Simulation summary

crystal  space group  system  functional  remark  result
BiSbSe2  P3m1  keeping the BiSbTe2 lattice  PBE+D3(BJ)  -  density of states within about 0.4 eV of the Fermi level 0.159 states/eV per atom
HfZr2TaSe8  P2/m  -3.6% uniaxial deformation along [001], cell otherwise fixed  PBE+D3(BJ)  -  density of states within about 0.4 eV of the Fermi level 0.289 states/eV per atom; energy relative to the unstrained cell 6.421 meV/atom; uniaxial stress, positive in tension -2.602 GPa
Ag7Cu5Sn3Sb  Pmm2  +3.38% shear strain between [001] and [010]  DFT-LDA  -  density of states within about 0.4 eV of the Fermi level 0.264 states/eV per atom
Mn2PCl  Cm  -  DFT (PBE)  -  density of states within about 0.4 eV of the Fermi level 0.628 states/eV per atom; largest spin moment on one atom 3.309 μB
ordered Hf0.25Ti0.75Si  Pm  -  LAK  -  density of states within about 0.4 eV of the Fermi level 0.332 states/eV per atom
Pb3P2As4Cl4  P3m1  under 6 GPa pressure  rSCAN  doubtful  density of states within about 0.4 eV of the Fermi level 0.193 states/eV per atom
Mg2LaPt9  R-3m  -  DFT (PBEsol)  -  density of states within about 0.4 eV of the Fermi level 0.636 states/eV per atom
Ga2Al4N3Sb3  P3m1  -  rVV10  -  density of states within about 0.4 eV of the Fermi level 0.312 states/eV per atom
InAgO  Pma2  +1.6% axial strain in the [010] direction  rev-vdW-DF2  -  density of states within about 0.4 eV of the Fermi level 0.153 states/eV per atom; energy relative to the unstrained cell 0.317 meV/atom; uniaxial stress, positive in tension 0.365 GPa
VS2  Pa-3  ε_biax = +1% in the (001) plane  DFT (PBEsol)  doubtful  density of states within about 0.4 eV of the Fermi level 0.926 states/eV per atom; spin polarisation near the Fermi level 52.79 %
Mo3Nb3CN5  P4mm  -  r2SCAN meta-GGA  -  density of states within about 0.4 eV of the Fermi level 0.410 states/eV per atom
FePt  R-3m  spin polarisation off  r2SCAN meta-GGA  -  density of states within about 0.4 eV of the Fermi level 1.732 states/eV per atom
C14 YOs2  -  -  LAK  -  density of states within about 0.4 eV of the Fermi level 0.843 states/eV per atom
Ta3WC4  P2/m  -  PW91  -  density of states within about 0.4 eV of the Fermi level 0.326 states/eV per atom
Hf2ZrNbO8  Pmm2  biaxially strained by +1.6% in the (001) plane, cell otherwise fixed  DFT (PBEsol)  doubtful  density of states within about 0.4 eV of the Fermi level 0.300 states/eV per atom
Ru3MnO8  C2/m  -  DFT (PBE)  -  density of states within about 0.4 eV of the Fermi level 0.611 states/eV per atom; spin polarisation near the Fermi level 6.06 %; largest spin moment on one atom 2.281 μB
InBN2  R3  under 10 GPa pressure  DFT-LDA  -  density of states within about 0.4 eV of the Fermi level 0.043 states/eV per atom
Hf4SiN3  P63/mmc  -  DFT (PBEsol)  -  density of states within about 0.4 eV of the Fermi level 0.339 states/eV per atom
Ta3Ti2V2C7  R-3m  ε_biax = -0.75% in the (11-20) plane  DFT (PBEsol)  -  density of states within about 0.4 eV of the Fermi level 0.351 states/eV per atom; energy relative to the unstrained cell 2.354 meV/atom; mean in-plane stress, positive in tension -5.066 GPa
InVC2  P3m1  P3m1 order with 10% unlike pairs  DFT (PBE)  doubtful: a label or description may not fit the structure that was computed  density of states within about 0.4 eV of the Fermi level 0.561 states/eV per atom; energy relative to the P3m1 order with 20% unlike pairs 13.39 meV/atom
Pt4Ni4Pd3Si5  Pm  -  DFT (PBE)  -  density of states within about 0.4 eV of the Fermi level 0.495 states/eV per atom
Ta8N5  Cmmm  -  optB86b-vdW  -  density of states within about 0.4 eV of the Fermi level 0.472 states/eV per atom
Hf2ZrTi3H6  Pm  -  DFT (PBE)  -  density of states within about 0.4 eV of the Fermi level 0.596 states/eV per atom
CoPt7Ni6  C2/m  +0.5% axial strain in the [001] direction  DFT-LDA  -  density of states within about 0.4 eV of the Fermi level 1.512 states/eV per atom; spin polarisation near the Fermi level -25.66 %; largest spin moment on one atom 1.766 μB; energy relative to the unstrained cell 0.214 meV/atom; uniaxial stress, positive in tension 1.127 GPa